Computed values

At the PBEsol level, YCo2Au2As2 (space group Pm) shows a mean distance from Y to its 14 nearest neighbours of 3.079 Å.